Formula & Symmetry & Theory & Distance to the next valence band [eV] \\
\hline
C11H11NO4S & P-1, No. 2 & r2SCAN+rVV10 & 0.21 \\
YSr2AsO6 & Fm-3m, No. 225 & r2SCAN meta-GGA & 0.00 \\
ZnNa2PH & P2_1/m, No. 11 & r2SCAN meta-GGA & 0.25 \\
NbTaCu6Te8 & P-4m2, No. 115 & r2SCAN+rVV10 & 0.00 \\
C16H10F2O3 & P-1, No. 2 & r2SCAN+rVV10 & 0.25 \\
C2H6Se2 & Fdd2 & r2SCAN+rVV10 & 0.00 \\
Fe3Se4S2 & Pm, No. 6 & r2SCAN meta-GGA & 0.02 \\
InBiSeS2 & P2_1/m, No. 11 & r2SCAN+rVV10 & 0.07 \\
Er2PmNa3S6 & C2/m, No. 12 & r2SCAN meta-GGA & 0.00 \\
SrBF4Br & Pmn2_1, No. 31 & r2SCAN meta-GGA & 0.00 \\
Rb2KAuO2 & Pnnm & r2SCAN+rVV10 & 0.00 \\
RhCoV2Ge2 & Pm, No. 6 & r2SCAN meta-GGA & 0.01 \\
Ba3(PSe4)(PO4) & P-1 & r2SCAN meta-GGA & 0.20 \\
Sr3Po2Se & P-3m1, No. 164 & r2SCAN+rVV10 & 0.00 \\
C16H12N2 & P21/c & r2SCAN+rVV10 & 0.00 \\
Na4SeS & I41/amd & r2SCAN+rVV10 & 0.00 \\